Computed values

Crystal, System, Theory, Remark, Result
dissociation of adsorbed AlH(CH₃CH(CH₃)O) into adsorbed AlH and adsorbed CH₃CH(CH₃)O on Al-terminated Al₃Ti(110), -, harmonic transition-state theory on optB88-vdW//rev-vdW-DF2, the same calculation in rev-vdW-DF2 missed its lab check on barriers; the saddle has no imaginary mode on a rigid slab, "log10 k_fwd (s⁻¹) at 200 °C 6.9; log10 k_fwd (s⁻¹) at 300 °C 7.9; log10 k_fwd (s⁻¹) at 400 °C 8.6; log10(k_rev/s⁻¹) at 300 °C, per site at unit coverages 11.3"
methylated a-SiO₂ (SiOCH model) with 2.8 Si-CH₃ and 1.4 OH per nm², "reaction [C2H3O2]* + Hf(NMe2)4 → NMe2* + [C2H3O2]Hf(NMe2)3 (Hf(NMe2)4 = tetrakis(dimethylamido)hafnium) at a full inhibitor layer of acetic acid (bound by AcOH + OH* → C2H3O2* + H2O; 0.7 per nm²), at a gas pressure of 10 Pa, in a 1.45 nm² simulation cell", transition-state theory on HSE06-D3(BJ)//r2SCAN+rVV10, not checked against measurements; a higher saddle may lie on the way; an unconfirmed saddle; one patch of a glass that a learned potential made; the by-product is still bonded; the slab may have a lower form; with estimated vibrations, "base-10 logarithm of the per-site net rate in s⁻¹ at 150 °C, assuming no competing reactions -10.9; base-10 logarithm of the per-site net rate in s⁻¹ at 250 °C, assuming no competing reactions -9.8; base-10 logarithm of the per-site net rate in s⁻¹ at 350 °C, assuming no competing reactions -9.1"